{"formula": "gaseous Ir(CO)(NO)⁻", "case": "doublet, anion of: carbonyl(nitrosyl)iridium", "xc": "ωB97X-D3(BJ)", "ZPE [eV]": 0.388, "lowest harmonic vibrational wavenumber [cm-1]": 67, "ω_max (harmonic) [cm-1]": 1960}
{"formula": "gas-phase conversion of Pt(CH2CHCH2)2 to Pt(CH2CHCH2)(SiH3) via silylation by SiH4 with release of CH3CHCH2", "xc": "transition-state theory with Eckart tunneling on ωB97M-V//ωB97X-D3(BJ)", "remark": "not checked against measurements; part of the path wasn't followed, so the barrier may be higher; the pair may be trapped as a complex", "log10 of the fraction of collisions leading to reaction at 100 °C (high-pressure limit)": -8.7, "log10 of the fraction of collisions leading to reaction at 200 °C (high-pressure limit)": -7.4, "log10 of the fraction of collisions leading to reaction at 300 °C (high-pressure limit)": -6.6, "log10 of the fraction of collisions leading to reaction at 400 °C (high-pressure limit)": -6.0}
{"formula": "pristine Ru(0001)", "case": "tetrakis(tert-butoxo)hafnium adsorbed on a full inhibitor layer of acetic acid (bound by AcOH → C2H3O2* + ½ H2; 7.6 per nm²), supercell area 1.57 nm², p_gas = 10 Pa", "xc": "transition-state theory on rev-vdW-DF2//r²SCAN+rVV10", "remark": "not checked against measurements; with estimated vibrations", "log10 of the equilibrium fractional coverage by the intact molecule at 250 °C, ignoring reactions": -11.9}
{"formula": "HfBr4 adsorbed on diamond(100)-(2×1) with one H on each dimer atom", "case": "0.99 intact molecules per nm²", "xc": "r²SCAN+rVV10", "surface distortion energy [eV]": 0.00, "adsorbate deformation energy [eV]": 0.00, "interaction term of the adsorption energy, with adsorbate and surface in their deformed geometries [eV]": -0.44, "non-local van der Waals contribution to the adsorption energy [eV]": -0.37, "adsorption ΔZPE [eV]": 0.01, "highest-frequency harmonic mode of the adsorbate [cm-1]": 277}
{"formula": "single F-for-O substitution in amorphous-phase In2O3", "case": "O site originally coordinated by four In atoms at 2.12, 2.13, 2.26 and 2.36 Å", "xc": "r2SCAN", "remark": "a learned potential made the glass; not checked against measurements; one site in one model", "incorporation energy of ½F2 into the O vacancy (initial charge 0, final charge +1, Fermi energy at the CBM, negative if exothermic) [eV]": -5.09, "incorporation energy of ½F2 into the O vacancy (initial charge +2, final charge +1, Fermi energy at the CBM, negative if exothermic) [eV]": -4.36}
{"formula": "amorphous InGaZnO4", "case": "O atom (neighbours Zn at 2.00 Å (which has 4 O), In at 2.15 Å (6 O), In at 2.16 Å (6 O), In at 2.20 Å (6 O)), defect-free, quenched sample 2, 1 eV broadening, energy scale calibrated to ZnO's measured peak", "xc": "r²SCAN with a full core hole", "remark": "not checked against measurements; a learned potential made the glass", "maximum cross-section σ_max of the 1st of 3 O K-edge absorption peaks [Mb]": 0.95, "peak absorption cross section at the oxygen K edge (2nd peak out of 3) [Mb]": 0.79, "σ_abs at the 3rd of 3 O K-edge peaks [Mb]": 0.81}
{"formula": "bare WC(0001), ending in W versus amorphous SiO2 with 4.1 OH per nm²", "case": "initial uptake of HfCl4 with no inhibitor, precursor partial pressure 10 Pa", "xc": "transition-state theory on optB88-vdW//r²SCAN+rVV10 (no better than guessing on published processes)", "remark": "r2SCAN+rVV10 missed its lab check on sticking probabilities; first steps on ideal surfaces, not a film's selectivity; one patch of a glass that a learned potential made; the slab has a lower form; this approach missed its lab check on selectivity; uptake on WC(0001) may be too high", "log10 of the uptake rate on WC(0001) over that on SiO2 at 150 °C": 0.0, "log10 of the uptake rate on WC(0001) over that on SiO2 at 250 °C": 0.0, "log10 of the uptake rate on WC(0001) over that on SiO2 at 350 °C": 0.1}
{"formula": "atomic O adsorbed on 4H-SiC(0001), with one H on each top Si atom", "case": "coverage 1.02 per nm², reacted: OH (with H from the surface, on Si)", "xc": "rev-vdW-DF2//r²SCAN+rVV10", "remark": "not checked against measurements; other products may be lower", "reactive adsorption energy from the gas (negative if exothermic) [eV]": -6.39}
{"formula": "zinc-blende BP", "case": "Sb atom occupying a B lattice site (SbB), charge q = 0, n_def = 1×10²⁰ cm⁻³", "xc": "HSE06 (partly with r²SCAN force constants) + T-matrix and Boltzmann transport", "remark": "the same calculation in r2SCAN missed its lab check; rough, as its electronic state depends on the k-points", "drop in κ_lat at T = 300 K [%]": 75, "Δ(1/κ) at 300 K [m K/kW]": 5.6}
{"formula": "α-quartz SiO2", "sg": "P3221", "case": "As on Si's site next to interstitial F, charge +1, spin 1/2, about C1 symmetry, nucleus: Si with 4 O at 1.60 to 1.65 Å, 2.57 Å from the atom with the most spin", "xc": "r²SCAN on HSE06 geometries", "∫(ρ↑ − ρ↓) dV over the atom's Voronoi cell [electrons]": -0.006}
{"formula": "atomic Cl adsorbed on Mo/Si-terminated tetragonal MoSi2(110)", "xc": "r²SCAN+rVV10//rev-vdW-DF2", "remark": "the same calculation in rev-vdW-DF2 missed its lab check on binding energies", "harmonic Gibbs free energy of adsorption at 10 Pa and 200 °C [eV]": -2.78, "harmonic Gibbs free energy of adsorption at 10 Pa and 300 °C [eV]": -2.58, "harmonic Gibbs free energy of adsorption at 10 Pa and 400 °C [eV]": -2.38}
{"formula": "rupture of the Si–N linkage upon OH⁻ attack on Si(NHSiH3)2(NH2)–NHSiH3 (a molecular model of silicon nitride) in aqueous media", "case": "associative attack at 1 molar etchant, with 3 more water molecules included explicitly", "xc": "PBE0-D3(BJ)/SMD//B3LYP-D4", "remark": "this method missed its lab check; the change with temperature is unreliable; ωB97M-V's Si-N barriers are far below those from measured etch rates", "log10 of the per-bond transition state theory rate in s⁻¹ at 80 °C in 1 M etchant": 2.7}
{"formula": "fragmentation of a free MnCl molecule into atomic manganese and the Cl⁻ anion upon electron capture", "xc": "r²SCAN-D4//ωB97X-D3(BJ)", "remark": "not checked against measurements", "0 K thermochemical threshold energy [eV]": 0.52}
{"formula": "gas-phase reaction RuHCl3⁻ → RuHCl2 + Cl⁻", "xc": "ωB97M-V//ωB97X-D3(BJ)", "remark": "not checked against measurements; a ground state's spin is unsure", "0 K dissociation energy [eV]": 2.32}
{"formula": "decomposition of adsorbed BH2N(C(CH3)(NCH(CH3)2))(CH(CH3)2) to adsorbed BHN(C(CH3)(NCH(CH3)2))(CH(CH3)2) and adsorbed H on Cu(111)", "xc": "r²SCAN+rVV10//rev-vdW-DF2", "remark": "not checked against measurements", "ΔE_rxn (species adsorbed separately) [eV]": 0.27}
{"formula": "adlayer of EtCp on Al-terminated RuAl(100)", "case": "lateral cell area: 1.61 nm²", "xc": "rev-vdW-DF2", "WF at 2.5 per nm² [eV]": 3.54, "mean Bader partial charge summed over each adsorbate, at 2.5 adsorbates per square nanometer [e]": -0.79, "WF at 3.1 per nm² [eV]": 3.73, "mean Bader partial charge summed over each adsorbate, at 3.1 adsorbates per square nanometer [e]": -0.78, "WF at 4.3 per nm² [eV]": 4.06, "mean Bader partial charge summed over each adsorbate, at 4.3 adsorbates per square nanometer [e]": -0.76}
{"formula": "mono-H-terminated Si(100)-(2×1) (one H bonded to each dimer atom)", "case": "etch step F2(g) → F (on a further Si and a further Si) + F (on the site's own Si), with the surface's Si-Si and Si-Si parted (the first reaction of F2 near the Si-Si dimer bond of (*O)(*Si)(*SiH)SiH; O inserted in one of its back bonds), A = 1.18 nm² per surface cell", "xc": "RPBE//r²SCAN+rVV10", "remark": "not checked against measurements", "energy change from the separated reactants to the product [eV]": -5.28}
{"formula": "InP (F-43m) with 6.25% of the In atoms replaced by Si (1.2×10²¹ cm⁻³)", "case": "periodic doping, neutral charge state, lattice vectors held at pristine r2SCAN+rVV10 values, SOC off", "xc": "TASK on r²SCAN geometries", "remark": "not checked against measurements; the sampled k-points may miss some valleys", "penetration of the Fermi level into the conduction band [eV]": 0.777}
{"formula": "hexagonal La5Pb3As", "sg": "P63/mcm", "case": "r2SCAN-relaxed structure", "xc": "r²SCAN+SOC + Boltzmann transport with a constant relaxation time", "remark": "the same calculation in r2SCAN missed its lab check on Hall coefficients for a constant mean free path; its Fermi surface is small, so slight doping could change this greatly; the mean Hall coefficient's sign depends on the scattering that is assumed", "295 K ordinary Hall coeff. (low field, B along a, − for electrons, + for holes) [×10⁻¹⁰ m³/C]": -45.7, "low-field ordinary R_H (295 K, H ∥ c) [×10⁻¹⁰ m³/C]": -591, "ordinary R_H at 295 K (low-field limit, directional average, negative if electron-like) [×10⁻¹⁰ m³/C]": -228}
{"formula": "fluorite NiSi2(110) with a flat, clean surface", "case": "primitive 2D unit cell of the surface", "xc": "PBEsol + Boltzmann transport", "remark": "the same calculation in r2SCAN missed its lab check on pure metals", "1 - p (0 for a specular surface)": 0.270, "current-direction-averaged slope of film resistivity versus inverse thickness per surface, thick-film limit [μΩ cm nm]": 6.46, "excess resistivity × film thickness per surface, thick-film limit, for current flow along [1-10] [μΩ cm nm]": 9.85, "excess resistivity × film thickness per surface, thick-film limit, for current flow along [001] [μΩ cm nm]": 3.04, "unrelaxed 1 − p, with p the Fuchs specularity parameter (0 for specular reflection)": 0.171, "excess resistivity × film thickness per surface, thick-film limit, assuming completely diffuse surface scattering [μΩ cm nm]": 23.89}
{"formula": "pristine Mo(110)", "case": "H2O adsorbed on a full inhibitor layer of trimethoxy(propyl)silane (bound by Si(nPr)(OMe)3 → SiC5H13O2* + CH2O* + ½ H2; 2.0 per nm²), slab cell with a surface area of 1.54 nm²", "xc": "RPBE//r²SCAN+rVV10", "remark": "r2SCAN+rVV10 missed its lab check on layers' densities and losses", "energy change on adsorption of the intact molecule (negative if bound) [eV]": 0.41}
{"formula": "protonolysis reaction Al(CH3)3 + HN(CH3)2 → Al(N(CH3)2)(CH3)2 + CH4 in the gas phase", "xc": "PW6B95-D3(BJ)//ωB97X-D3(BJ)", "enthalpy of reaction at 298 K [kJ mol⁻¹]": -102.3}
{"formula": "gas-phase dissociative electron attachment e⁻ + Zr(CH2tBu)Cl3 → ZrCl3⁻ + CH2tBu", "xc": "B2GP-PLYP-D3(BJ)//ωB97X-D3(BJ)", "remark": "not checked against measurements; a ground state's spin is unsure; spin-contaminated", "0 K thermochemical threshold energy [eV]": 1.66}
{"formula": "ScAl7N8", "sg": "Cm", "case": "Zn on Sc's site, an ordered alloy, with the pure elements as reservoirs", "xc": "rev-vdW-DF2 with HSE06 band edges", "remark": "not checked against measurements", "midgap formation energy [eV]": 3.20, "ground-state defect charge for E_F − E_V = E_g/2 [e]": -1}